Calculated properties

With hybrid DFT (HSE06), we obtain for a silicon-on-germanium substitution in TiNi$_{3}$Ge$_{2}$ [#194] (site fraction 1/12) a D(E) averaged from about 0.4 eV below to about 0.4 eV above E$_{F}$ of 0.485 states/eV per atom.
With r2SCAN+SOC, we obtain for PdCu$_{2}$Se$_{4}$ [#74] a D(E) averaged from about 0.4 eV below to about 0.4 eV above E$_{F}$ of 0.609 states/eV per atom.
With HSE12s, we obtain for a neutral vacancy on the titanium sublattice (site 1 of 2) in Ti$_{6}$CO$_{2}$ [#58] (36-atom simulation cell) a D(E) averaged from about 0.4 eV below to about 0.4 eV above E$_{F}$ of 0.481 states/eV per atom.
With WC, we obtain for Si substituting for As in Ca2ZnNAs [P4/mmm] (1 in 6) a D(E) averaged from about 0.4 eV below to about 0.4 eV above E$_{F}$ of 0.125 states/eV per atom.
Calculations on MgNiN [#131] with DFT (LDA) yield a D(E) averaged from about 0.4 eV below to about 0.4 eV above E$_{F}$ of 0.616 states/eV per atom.
Calculations on Pt$_{5}$SiBi [#123] with HSE12s (remark: doubtful: the average over energy may be far from the value at the Fermi level itself, and can even change the other way) yield a D(E) averaged from about 0.4 eV below to about 0.4 eV above E$_{F}$ of 0.363 states/eV per atom.
With DFT-PBEsol, we obtain for neutral interstitial boron in Pd$_{7}$B$_{3}$ [#186] (40-atom simulation cell) a D(E) averaged from about 0.4 eV below to about 0.4 eV above E$_{F}$ of 0.338 states/eV per atom.
Calculations on TiNbAlN [#187] with rMS-RPBEl yield a D(E) averaged from about 0.4 eV below to about 0.4 eV above E$_{F}$ of 0.435 states/eV per atom.
Calculations on a niobium-on-tantalum substitution in TiTaCo$_{2}$Al$_{4}$ [#25] (site fraction 1/4) with hybrid DFT (HSE06) yield a D(E) averaged from about 0.4 eV below to about 0.4 eV above E$_{F}$ of 0.267 states/eV per atom.
With DFT (r2SCAN), we obtain for Nb$_{4}$CoRh$_{3}$ [#42] a D(E) averaged from about 0.4 eV below to about 0.4 eV above E$_{F}$ of 0.963 states/eV per atom.
With MS-PBEl, we obtain for TaVMnOs [I4/mmm] a D(E) averaged from about 0.4 eV below to about 0.4 eV above E$_{F}$ of 0.820 states/eV per atom.
Calculations on neutral interstitial tin in ordered Sn$_{0.6}$Ge$_{0.4}$ [#119] (30-atom simulation cell) with DFT-PBEsol yield a D(E) averaged from about 0.4 eV below to about 0.4 eV above E$_{F}$ of 0.179 states/eV per atom.
With DFT (r2SCAN), we obtain for VW$_{3}$N$_{4}$ [#25] a D(E) averaged from about 0.4 eV below to about 0.4 eV above E$_{F}$ of 0.508 states/eV per atom.
With AM05, we obtain for a neutral vacancy on the phosphorus sublattice (site 4 of 4) in ordered Hf$_{0.25}$Zr$_{0.75}$P [#156] (32-atom simulation cell) a D(E) averaged from about 0.4 eV below to about 0.4 eV above E$_{F}$ of 0.409 states/eV per atom.
Calculations on La substituting for Nb in Nb3S4 [P63/m] (16.7% La) with hybrid DFT (HSE06) yield a D(E) averaged from about 0.4 eV below to about 0.4 eV above E$_{F}$ of 0.253 states/eV per atom.
With HISS, we obtain for neutral oxygen in an interstitial position in Zr$_{5}$In$_{3}$ [#193] (32-atom simulation cell) a D(E) averaged from about 0.4 eV below to about 0.4 eV above E$_{F}$ of 0.672 states/eV per atom.
Calculations on a neutral vacancy on the zinc sublattice in La$_{2}$Rh$_{3}$ZnSi$_{4}$ [#115] (40-atom simulation cell) with hybrid DFT (HSE06) yield a D(E) averaged from about 0.4 eV below to about 0.4 eV above E$_{F}$ of 0.505 states/eV per atom.
Calculations on an aluminum-on-indium substitution in Sr$_{5}$InGe$_{2}$ [#69] (site fraction 1/4) with DFT (r2SCAN) yield a D(E) averaged from about 0.4 eV below to about 0.4 eV above E$_{F}$ of 0.720 states/eV per atom.
With DFT-PBEsol, we obtain for a neutral vacancy on the rhodium sublattice (8-fold site) in Rh$_{3}$CuAl$_{2}$ [#123] (24-atom simulation cell) a D(E) averaged from about 0.4 eV below to about 0.4 eV above E$_{F}$ of 0.520 states/eV per atom.
Calculations on a cobalt-on-niobium substitution in NbS (niobium monosulfide) [#164] (site fraction 1/18) with GFN1-xTB (tight binding) yield a D(E) averaged from about 0.4 eV below to about 0.4 eV above E$_{F}$ of 1.527 states/eV per atom.
Calculations on Sc substituting for Y in YZnIn2 [P4/mmm] (1 in 8) with DFT (r2SCAN) yield a D(E) averaged from about 0.4 eV below to about 0.4 eV above E$_{F}$ of 0.340 states/eV per atom.
With DFT-PBEsol, we obtain for a silicon-on-antimony substitution in In$_{5}$NAs$_{3}$Sb [#160] (site fraction 1/4) (remark: doubtful) a D(E) averaged from about 0.4 eV below to about 0.4 eV above E$_{F}$ of 0.151 states/eV per atom.
With optB88-vdW, we obtain for a neutral palladium-on-gallium antisite in Pd$_{3}$Cu$_{3}$Ga$_{2}$ [#47] (32-atom simulation cell) a D(E) averaged from about 0.4 eV below to about 0.4 eV above E$_{F}$ of 0.271 states/eV per atom.
With DFT-PBEsol, we obtain for a gallium-on-cobalt substitution (next to 4 Al and 4 Hf) in HfCo$_{3}$Al$_{2}$ [#164] (site fraction 1/18) a D(E) averaged from about 0.4 eV below to about 0.4 eV above E$_{F}$ of 0.553 states/eV per atom, a spin polarization near the Fermi level of 11.26 %, a net magnetic moment of the simulation cell (spin only) of 5.471 μ_B and a highest spin moment of any atom of 0.634 μ_B.